Formula  Space group  System  Functional  Remark  Result
monoclinic HfO2  -  sulfur-carbon pair (S_O–C_O), charge 0, on the O site with 3 Hf at 2.04 to 2.14 Å and the O site with 4 Hf at 2.14 to 2.25 Å, atom: Hf with 5 O at 2.05 to 2.33 Å, 1 C at 2.18 Å and 1 S at 2.55 Å, 2.2 Å from the defect  r2SCAN ΔSCF  such values missed their lab check, which had only other elements; the frozen core may make Hf's shifts 10 to 20% too large  core-level Hf 4f binding-energy shift (relative to the perfect crystal) -0.72 eV; initial-state part of the Hf 4f shift (relative to the perfect crystal) -0.42 eV; final-state (screening) part of the Hf 4f shift (relative to the perfect crystal) -0.30 eV
amorphous HfO2/amorphous SiO2 heterostructure  -  Hf atom (bonded to 6 O at 1.92 to 2.63 Å; 1.7 Å into the amorphous HfO2 from the interface) in a stack  PBEsol ΔSCF on HSE06 geometries  atoms' shifts narrowly missed their lab check; one small model of the interface; the frozen core made Hf's shifts 21% too large in test molecules  core-level Hf 4f binding-energy shift (relative to the mean line inside the amorphous HfO2) 0.17 eV; initial-state part of the Hf 4f shift (relative to the mean line inside the amorphous HfO2) 0.03 eV; final-state (screening) part of the Hf 4f shift (relative to the mean line inside the amorphous HfO2) 0.14 eV
ordered Hf0.5Zr0.5O2  Pc  vacancy on the hafnium sublattice, polar orthorhombic phase, Hf and Zr in alternate (001) planes, charge -4, atom: Hf with 7 O at 2.05 to 2.23 Å, 3.5 Å from the defect  HSE06 ΔSCF on r2SCAN geometries  such values missed their lab check, which had only other elements; the frozen core may make Hf's shifts 10 to 20% too large  core-level Hf 4f binding-energy shift (relative to the perfect crystal) -0.82 eV
O-enriched TiN(001)/monoclinic HfO2(010)/TiN(001) heterostructure (O excess of 7.5 nm⁻²)  -  Hf atom (bonded to 7 O at 2.01 to 2.23 Å; 3.4 Å from the defect's centre; 3.7 Å into the monoclinic HfO2(010) from the electrode's outer plane) at La on Hf's site (3.0 Å into the monoclinic HfO2(010) from the electrode's outer plane) in a stack  LAK ΔSCF on r2SCAN geometries  atoms' shifts narrowly missed their lab check; one small model of the interface; includes a wider rearrangement of the stack; the shift's zero is unsure by a few tenths of an eV; the frozen core made Hf's shifts 21% too large in test molecules  core-level Hf 4f binding-energy shift (relative to the mean line 3 to 5.5 Å from the metal in the monoclinic HfO2(010) without the defect) -0.83 eV
amorphous HfO2/amorphous Al2O3 heterostructure  -  Hf atom (bonded to 5 O at 2.02 to 2.34 Å and 1 Hf at 3.43 Å; 1.9 Å from the defect's centre; 2.2 Å into the amorphous HfO2 from the interface) at an O vacancy (charge 0; 3.1 Å into the amorphous HfO2 from the interface) in a stack  HSE06 ΔSCF  atoms' shifts narrowly missed their lab check; one small model of the interface; the frozen core made Hf's shifts 21% too large in test molecules  core-level Hf 4f binding-energy shift (relative to the same atom without the defect) -0.03 eV